| crystal | symmetry | system | functional | result | observed |
|---|---|---|---|---|---|
| trigonal CdZnSe<sub>2</sub> | P3m1 | - | Stillinger-Weber (force field) | stiffness matrix element C44 24.35 GPa | - |
| Ga3AlAs3Sb | P3m1 | - | PBEsol | stiffness matrix element C44 28.86 GPa; Voigt-Reuss-Hill Poisson ratio ν<sub>VRH</sub> 0.274; Vickers hardness predicted by an empirical model 5.015 GPa; polycrystalline longitudinal sound velocity 4.632 km/s; aggregate shear-wave velocity V<sub>S</sub> 2.584 km/s; Debye temperature from elastic wave velocities 295.7 K | - |
| L12 TaIr3 | Pm-3m | - | r2SCAN | stiffness matrix element C44 271.2 GPa; Voigt-Reuss-Hill Poisson ratio ν<sub>VRH</sub> 0.235; polycrystalline longitudinal sound velocity 5.559 km/s; aggregate shear-wave velocity V<sub>S</sub> 3.271 km/s; Debye temperature from elastic wave velocities 438.8 K | - |
| tetragonal CuBiTe<sub>2</sub> | P-4m2 | - | SevenNet-0 (machine-learned potential) | stiffness matrix element C44 2.55 GPa; Voigt-Reuss-Hill Poisson ratio ν<sub>VRH</sub> 0.446; polycrystalline longitudinal sound velocity 2.682 km/s; aggregate shear-wave velocity V<sub>S</sub> 0.836 km/s; Debye temperature from elastic wave velocities 87.18 K | - |
| TiY2Ge2 | P4/mbm | - | PET-OMat-S (machine-learned potential) | stiffness matrix element C44 71.97 GPa; Voigt-Reuss-Hill Poisson ratio ν<sub>VRH</sub> 0.239; polycrystalline longitudinal sound velocity 5.269 km/s; aggregate shear-wave velocity V<sub>S</sub> 3.083 km/s; Debye temperature from elastic wave velocities 364.1 K | - |
| tetragonal Ti<sub>2</sub>Ge<sub>2</sub>SeS | P4mm | - | PET-OMAD-S (machine-learned potential) | stiffness matrix element C44 63.57 GPa | - |
| ScGe3B3 | R3m | - | PET-OMat-S (machine-learned potential) | stiffness matrix element C44 19.27 GPa | - |
| tetragonal Sn<sub>2</sub>TeS | P4/mmm | - | r2SCAN | stiffness matrix element C44 15.98 GPa; Voigt-Reuss-Hill Poisson ratio ν<sub>VRH</sub> 0.252; polycrystalline longitudinal sound velocity 3.907 km/s; aggregate shear-wave velocity V<sub>S</sub> 2.251 km/s; Debye temperature from elastic wave velocities 242.9 K | - |
| trigonal Ge<sub>7</sub>C | P3m1 | - | LDA | stiffness matrix element C44 52.63 GPa | - |
| cubic trinickel silicide | Pm-3m | - | r2SCAN+rVV10 | stiffness matrix element C44 152.7 GPa; Voigt-Reuss-Hill Poisson ratio ν<sub>VRH</sub> 0.286; polycrystalline longitudinal sound velocity 7.009 km/s; aggregate shear-wave velocity V<sub>S</sub> 3.835 km/s; Debye temperature from elastic wave velocities 584.3 K | - |
| Cu3Au5 | I4/mmm | - | MACE-MPA-0 (machine-learned potential) | stiffness matrix element C44 51.85 GPa; Voigt-Reuss-Hill Poisson ratio ν<sub>VRH</sub> 0.389; polycrystalline longitudinal sound velocity 3.405 km/s; aggregate shear-wave velocity V<sub>S</sub> 1.454 km/s; Debye temperature from elastic wave velocities 194.0 K | - |
| Fe6PtPd | P4/mmm | - | EAM (force field) | stiffness matrix element C44 82.72 GPa; Voigt-Reuss-Hill Poisson ratio ν<sub>VRH</sub> 0.368; polycrystalline longitudinal sound velocity 4.371 km/s; aggregate shear-wave velocity V<sub>S</sub> 1.996 km/s; Debye temperature from elastic wave velocities 290.2 K | - |
| trigonal Sn<sub>2</sub>PbSeTe<sub>2</sub> | P3m1 | - | PET-OMat-S (machine-learned potential) | stiffness matrix element C44 16.87 GPa; Voigt-Reuss-Hill Poisson ratio ν<sub>VRH</sub> 0.300; polycrystalline longitudinal sound velocity 2.659 km/s; aggregate shear-wave velocity V<sub>S</sub> 1.421 km/s; Debye temperature from elastic wave velocities 148.7 K | - |
| tetragonal Ba<sub>6</sub>GeSnO<sub>2</sub> | P4/mmm | - | SevenNet-0 (machine-learned potential) | stiffness matrix element C44 15.84 GPa; Voigt-Reuss-Hill Poisson ratio ν<sub>VRH</sub> 0.314; polycrystalline longitudinal sound velocity 3.356 km/s; aggregate shear-wave velocity V<sub>S</sub> 1.747 km/s; Debye temperature from elastic wave velocities 181.1 K | - |
| WZ indium phosphide | - | - | PET-MAD-S 1.6 (machine-learned potential) | stiffness matrix element C44 24.47 GPa | - |
| rhombohedral Au<sub>2</sub>In<sub>3</sub>Bi | R3m | - | PET-OMAD-S (machine-learned potential) | stiffness matrix element C44 12.59 GPa | - |
| Mg2HgSeTe2 | P3m1 | - | SevenNet-0 (machine-learned potential) | stiffness matrix element C44 11.28 GPa; Voigt-Reuss-Hill Poisson ratio ν<sub>VRH</sub> 0.351; polycrystalline longitudinal sound velocity 3.233 km/s; aggregate shear-wave velocity V<sub>S</sub> 1.550 km/s; Debye temperature from elastic wave velocities 162.2 K | - |
| trigonal magnesium tin nitride | P3m1 | on the lattice of MgGeN2 | PET-OMat-S (machine-learned potential) | stiffness matrix element C44 33.68 GPa; Voigt-Reuss-Hill Poisson ratio ν<sub>VRH</sub> 0.393; polycrystalline longitudinal sound velocity 7.032 km/s; aggregate shear-wave velocity V<sub>S</sub> 2.954 km/s; Debye temperature from elastic wave velocities 430.5 K | - |
| wurtzite indium arsenide | P6<sub>3</sub>mc | - | PBE | stiffness matrix element C44 20.37 GPa; Voigt-Reuss-Hill Poisson ratio ν<sub>VRH</sub> 0.284; Vickers hardness predicted by an empirical model 3.676 GPa; polycrystalline longitudinal sound velocity 3.898 km/s; aggregate shear-wave velocity V<sub>S</sub> 2.140 km/s; Debye temperature from elastic wave velocities 229.5 K | InAs (F-43m): Poisson's ratio 0.3, longitudinal speed of sound 4.35 km/s, transverse speed of sound 2.35 km/s, Debye temperature 249 K (bulk value); InAs (sphalerite, F-43m): Vickers hardness 3.3 GPa |